DFT results

tripotassium arsenide (K$_3$As) (P6$_3$/mmc, #194), point defect Si$_\text{As}$, 1 in 6
functional: GGA-PBEsol
remark: doubtful: the moment doesn't fit the electron count, so bands are partly filled on this k-mesh
net spin magnetisation per cell: 1.25 Bohr magnetons
largest local magnetic moment (spin contribution): 0.226 Bohr magnetons

Ta2O5 (Cmmm), Zr substituting for Ta, 25% Zr
functional: HSEsol
remark: doubtful
net spin magnetisation per cell: 0.999 Bohr magnetons

FeNiI$_4$, point defect Te$_\text{I}$ (next to 3 Ni) in a sheet, 4.17% Te
functional: GGA-PBEsol
net spin magnetisation per cell: 33 Bohr magnetons
largest local magnetic moment (spin contribution): 3.321 Bohr magnetons

InGaO$_3$ (R3c, #161), point defect Mo$_\text{In}$, 12.5% Mo
functional: GGA-PBEsol
net spin magnetisation per cell: 2.926 Bohr magnetons

zinc germanium dinitride (ZnGeN$_2$) (P3m1, #156), point defect Sb$_\text{Ge}$, 1 in 9
functional: LDA
remark: doubtful: the moment doesn't fit the electron count, so bands are partly filled on this k-mesh
net spin magnetisation per cell: 0.555 Bohr magnetons
largest local magnetic moment (spin contribution): 0.125 Bohr magnetons

GeSi3O8 (Immm), Ag substituting for Si (site 2 of 2), 1 in 9
functional: GGA-PBE
remark: doubtful
net spin magnetisation per cell: 0.500 Bohr magnetons
largest local magnetic moment (spin contribution): 0.193 Bohr magnetons

Li$_4$SbVO$_6$ (C2, #5), point defect v$_\text{O}$[0] (site 2 of 3), 36-atom cell
functional: GGA-PBE
net spin magnetisation per cell: 6.001 Bohr magnetons
largest local magnetic moment (spin contribution): 1.841 Bohr magnetons

Mg$_2$CdSnO$_4$ (Pm, #6), point defect Ag$_\text{Mg}$ (site 1 of 2), 1 in 8
functional: MS2
remark: doubtful
net spin magnetisation per cell: 0.479 Bohr magnetons
largest local magnetic moment (spin contribution): 0.062 Bohr magnetons

ScAlO3 (R3c), Sn substituting for Al, 1 in 8
functional: GGA-PBEsol
net spin magnetisation per cell: 1 Bohr magnetons
largest local magnetic moment (spin contribution): 0.290 Bohr magnetons

W$_4$SeTe$_7$ (P3m1, #156), point defect V$_\text{W}$[0] (site 4 of 4), 36-atom cell
functional: r2SCAN+rVV10
remark: doubtful
net spin magnetisation per cell: 0.262 Bohr magnetons
largest local magnetic moment (spin contribution): 0.162 Bohr magnetons

RbNiCl3 (P63/mmc), neutral Ni vacancy, 30-atom cell
functional: r²SCAN
net spin magnetisation per cell: 7.998 Bohr magnetons
largest local magnetic moment (spin contribution): 1.545 Bohr magnetons

CuMnSb (I$\bar{4}$m2, #119), point defect Ge$_\text{Sb}$, 1 in 8
functional: GGA-PBEsol
remark: doubtful: the result may have an error that comes from the set-up or the analysis
net spin magnetisation per cell: 0.062 Bohr magnetons

In$_4$GaP$_5$ (Cm, #8), point defect V$_\text{P}$[0] (site 1 of 5), 30-atom cell
functional: GGA-PBEsol
remark: doubtful
net spin magnetisation per cell: 0.104 Bohr magnetons
largest local magnetic moment (spin contribution): 0.014 Bohr magnetons

Al4SeS3 (P3m1), neutral Al vacancy (site 3 of 4), 32-atom cell
functional: PBEsol+D3
remark: doubtful
net spin magnetisation per cell: 0.000 Bohr magnetons
largest local magnetic moment (spin contribution): 0.000 Bohr magnetons

beta-Ge3N4 (P63/m), S substituting for N (site 1 of 2), 1 in 16
functional: GGA-PBE
remark: doubtful
net spin magnetisation per cell: 0.107 Bohr magnetons
largest local magnetic moment (spin contribution): 0.003 Bohr magnetons

HfSiO4 (F-43m), Ag substituting for Si, 1 in 4
functional: LDA
net spin magnetisation per cell: 1 Bohr magnetons
largest local magnetic moment (spin contribution): 0.203 Bohr magnetons

Si$_2$GeN$_4$ (P2$_1$/m, #11), point defect S$_\text{N}$ (site 2 of 4), 1 in 16
functional: GGA-PBEsol
remark: doubtful: the moment doesn't fit the electron count, so bands are partly filled on this k-mesh
net spin magnetisation per cell: 0.833 Bohr magnetons
largest local magnetic moment (spin contribution): 0.072 Bohr magnetons

ordered In0.5Ga0.5AlO3 (R3), substitutional Zn on the Al site (site 2 of 2), 1 out of 8
functional: PBE+D3(BJ)
net spin magnetisation per cell: 1 Bohr magnetons
largest local magnetic moment (spin contribution): 0.147 Bohr magnetons

Cu3In2AlO6 (C2/m), neutral Cu vacancy (4-fold site), 36-atom cell
functional: LDA
remark: doubtful
net spin magnetisation per cell: 0.000 Bohr magnetons
largest local magnetic moment (spin contribution): 0.000 Bohr magnetons

SiC7 (P-42m), neutral Si vacancy, under -1% of biaxial strain in the (001) plane, 32-atom cell
functional: GGA-PBEsol
net spin magnetisation per cell: 2 Bohr magnetons
largest local magnetic moment (spin contribution): 0.174 Bohr magnetons

WMoS3Se (P3m1), neutral Mo vacancy, 24-atom cell
functional: HSE06
remark: doubtful
net spin magnetisation per cell: 0.000 Bohr magnetons

Rb$_2$MnTe$_2$ (C2/c, #15), point defect V$_\text{Rb}$[0], 30-atom cell
functional: RPBE
net spin magnetisation per cell: 29 Bohr magnetons
largest local magnetic moment (spin contribution): 4.332 Bohr magnetons

InGa$_2$PAs$_2$ (P3m1, #156), point defect Si$_\text{Ga}$ (next to 1 As and 3 P), 25% Si
functional: HSEsol
remark: doubtful
net spin magnetisation per cell: 0.375 Bohr magnetons
largest local magnetic moment (spin contribution): 0.092 Bohr magnetons

AlGa$_5$Se$_3$S$_3$, point defect Se$_\text{Ga}$[0] (next to 1 Al, 2 S and 1 Se) in a sheet, 36-atom cell
functional: r²SCAN
net spin magnetisation per cell: 1 Bohr magnetons
largest local magnetic moment (spin contribution): 0.142 Bohr magnetons